DFT results

compound  symmetry  system  functional  remark  result
tetragonal lithium aluminum selenide (LiAlSe2)  I-42d, #122  (110) surface, 8.3 Å slab  DFT (r2SCAN)  -  ionization potential (IP) 6.33 eV
Ta3TiVC5  I4mm  (110) surface, 8.7 Å film  DFT (r2SCAN)  -  density of states within about 0.2 eV of the Fermi energy 0.375 states/eV per atom
MgY2ScC  P4/mmm  neutral Mg vacancy, 40-atom cell, from the pure elements  DFT (r2SCAN)  -  formation enthalpy 1.48 eV
Mg3La2Co2  C2/m  -  BEEF-vdW  doubtful: it includes the strain energy of another functional's geometry  formation energy -0.07 eV/atom
Sn3SSe5  P31m  -  rev-vdW-DF2  -  formation energy -0.37 eV/atom
monoclinic Sr2WAgO6  C2/m, #12  La_Sr center, 1 out of 6  r2SCAN+D3(BJ)-ATM  -  substitution energy -2.82 eV
orthorhombic W2Si  Fddd, #70  (010) surface, 6.3 Å slab  HISS  doubtful: it includes the strain energy of another functional's geometry  specific surface energy 3.03 J/m²
rhombohedral Co3PdNi  R3m, #160  -  EAM (force field)  -  VRH shear modulus G 58.36 GPa; VRH Young's modulus 157.1 GPa; c11 268.4 GPa; c12 129.7 GPa; c13 110.4 GPa; c33 289.6 GPa
orthorhombic Ta5WMo6  Immm, #71  -  EAM (force field)  -  VRH shear modulus G 95.31 GPa; VRH Young's modulus 251.2 GPa; Voigt-Reuss-Hill Poisson ratio ν_VRH 0.318; polycrystalline longitudinal sound velocity 5.070 km/s; speed of sound (shear waves, polycrystal) 2.619 km/s; Debye temperature from elastic constants 342.4 K
orthorhombic SnTeS4  Pmn2_1, #31  isolated sheet, thickness of 4 layers  TASK  -  CBM depth below vacuum 4.82 eV
trigonal Ru4Rh3Co5  P3m1, #156  -  revTPSS  -  density of states within about 0.4 eV of the Fermi energy 1.167 states/eV per atom; spin polarization near the Fermi level -5.44 %; maximum atom-resolved spin moment 1.807 Bohr magnetons
β-gallium(III) selenide  -  Cl_Se center (site 2 of 3), 1 out of 30  DFT (r2SCAN)  doubtful  substitution energy 1.08 eV